First-principles data

Q: What does r2SCAN meta-GGA give for PtSn2 on Si(110)?
A: The interfacial energy is 0.66 J/m^2.

Q: What does r2SCAN with HSE06 band edges give for a film of crystalline HfTaC$_{2}$ on HfSiO$_{4}$, interfacial oxygen 4.5 nm⁻² (remark: a learned potential made the glass; doubtful)?
A: The hole Schottky barrier is 4.688 eV.

Task: estimate the r2SCAN+rVV10 result for Be(10$\bar{1}$0)/Rb$_{2}$PaF$_{7}$(001).
Answer: minimum atom–atom distance between film and substrate 1.56 angstrom and interface dipole 0.76 eV

Q: What does r2SCAN with HSE06 band edges give for WSi2 on Si(111), with segregated Li (remark: this method failed its lab check)?
A: The electron Schottky barrier is 0.50 eV and the hole Schottky barrier is 0.61 eV.

Task: estimate the r2SCAN with HSE06 band edges result for a film of Al$_{3}$La on HfO$_{2}$ (remark: a learned potential made the glass; doubtful).
Answer: hole Schottky barrier 4.508 eV

Q: What does r2SCAN+rVV10 with HSE06 band edges give for the LaYO$_{3}$(110)/FeAs$_{2}$(001) interface?
A: The valence band offset ΔE$_{v}$ (positive if lower in FeAs$_{2}$) is -2.76 eV and the conduction band offset ΔE$_{c}$ (positive if lower in FeAs$_{2}$) is 2.27 eV.

Task: estimate the r2SCAN with HSE06 band edges result for TiIr on β-Ga2O3(100) (remark: this method failed its lab check).
Answer: electron Schottky barrier 0.35 eV and hole Schottky barrier 3.84 eV

Task: estimate the r2SCAN+rVV10 result for fcc Co(100)/rock-salt NbN(100).
Answer: W$_{sep}$ 2.65 J/m^2, minimum atom–atom distance between film and substrate 2.10 angstrom and Φ(Co) − Φ(NbN) 1.53 eV

Task: estimate the r2SCAN+rVV10 result for P21/m ZrTe3(001) on Fm-3m Pd(111).
Answer: W$_{sep}$ 1.85 J/m^2, minimum atom–atom distance between film and substrate 2.58 angstrom and Φ(ZrTe$_{3}$) − Φ(Pd) -0.42 eV

Q: What does r2SCAN+rVV10 with HSE06 band edges give for the t-ZrO$_{2}$(100)/InAs(110) interface?
A: The valence band offset ΔE$_{v}$ (positive if lower in InAs) is -3.29 eV and the conduction band offset ΔE$_{c}$ (positive if lower in InAs) is 2.11 eV.

Q: What does HSE06 with spin–orbit coupling give for the In$_{0.0625}$Al$_{0.9375}$As$_{0.3125}$Sb$_{0.6875}$/In$_{0.5625}$Al$_{0.375}$Ga$_{0.0625}$As heterojunction grown on GaAs$_{0.1875}$Sb$_{0.8125}$(001)?
A: The conduction band offset ΔE$_{c}$ (positive if lower in In$_{0.0625}$Al$_{0.9375}$As$_{0.3125}$Sb$_{0.6875}$) is -0.815 eV, the valence band offset ΔE$_{v}$ (positive if lower in In$_{0.5625}$Al$_{0.375}$Ga$_{0.0625}$As) is 0.249 eV, the theoretical energy gap of In$_{0.0625}$Al$_{0.9375}$As$_{0.3125}$Sb$_{0.6875}$ is 1.509 eV and the theoretical energy gap of In$_{0.5625}$Al$_{0.375}$Ga$_{0.0625}$As is 0.943 eV.

Task: estimate the r2SCAN+rVV10 with HSE06 band edges result for P-6m2 NbN(10-10) on 4H SiC(10-10) (remark: this method failed a lab check: a barrier's change between two metals on one substrate).
Answer: electron Schottky barrier 1.18 eV and hole Schottky barrier 1.96 eV

Q: What does r2SCAN with HSE06 band edges give for a film of Pt$_{3}$Fe on ZrO$_{2}$ (remark: a learned potential made the glass; doubtful)?
A: The hole Schottky barrier is 2.981 eV.

Q: What does r2SCAN+rVV10 with HSE06 band edges give for Cu(111) on ScPO4(100) (zircon structure)?
A: The electron Schottky barrier is 2.14 eV.

Q: What does r2SCAN+rVV10 give for Nb$_{4}$AlC$_{3}$(0001)/rhombohedral LaAlO$_{3}$(0001)?
A: The minimum atom–atom distance between film and substrate is 1.77 angstrom and the interface dipole is 0.77 eV.

Q: What does r2SCAN with HSE06 band edges give for a film of VZn$_{3}$ on H-terminated diamond(110) (remark: this method failed its lab check)?
A: The electron Schottky barrier is 4.83 eV and the hole Schottky barrier is 0.47 eV.

Task: estimate the r2SCAN+rVV10 result for ZnTe(110)/CuAlTe$_{2}$(110), lattice match 2.
Answer: W$_{sep}$ 0.14 J/m^2, d$_{min}$ across the interface 2.30 angstrom and interface dipole -0.06 eV

Q: What does dielectric-dependent PBE0 give for Ga$_{0.6}$Ba$_{0.4}$O$_{1.3}$ on top of GaN (remark: a learned potential made the glass)?
A: The theoretical electronic band gap of the insulating layer is 5.180 eV.

Task: estimate the r2SCAN+rVV10 result for Fm-3m MgO(100) on F-43m GaAs(100), fit 2 (remark: this method missed its lab check).
Answer: conduction band offset ΔE$_{c}$ (positive if lower in GaAs) 2.51 eV
Measurements on the interface of GaAs with MgO find a conduction band offset of 2.2 eV (MgO's edge is the higher, n-type GaAs).

Q: What does a dielectric-dependent hybrid with spin–orbit coupling give for BiGa0.75Lu0.25O3/NaTa0.75Sb0.25O3 on BiGa0.75Lu0.25O3(001) (remark: this method failed a lab check: barrier for electrons)?
A: The conduction band offset ΔE$_{c}$ (positive if lower in BiGa$_{0.75}$Lu$_{0.25}$O$_{3}$) is 0.121 eV.

Task: estimate the r2SCAN with HSE06 band edges result for NiSi2 on 3C-SiC(001) (remark: this method failed its lab check).
Answer: electron Schottky barrier 0.63 eV and hole Schottky barrier 1.59 eV
Measurements on NiSi2 on SiC (6H) find a Schottky barrier for electrons of 0.4 eV (300 K, n-type, I-V).

Task: estimate the r2SCAN+rVV10 result for hexagonal NbN(10$\bar{1}$0)/InSe(0001) (P6$_{3}$/mmc).
Answer: minimum atom–atom distance between film and substrate 3.26 angstrom and interface dipole 0.02 eV

Q: What does r2SCAN+rVV10 with HSE06 band edges give for Fm-3m Li2S(111) on F-43m BN(110)?
A: The valence band offset ΔE$_{v}$ (positive if lower in BN) is 1.98 eV and the conduction band offset ΔE$_{c}$ (positive if lower in BN) is 0.52 eV.

Q: What does r2SCAN+rVV10 give for Sr$_{2}$Nb$_{5}$O$_{9}$(001)/hexagonal Si$_{3}$N$_{4}$(10$\bar{1}$0) (remark: this method failed a lab check: work of separation)?
A: The W$_{sep}$ is 1.98 J/m^2.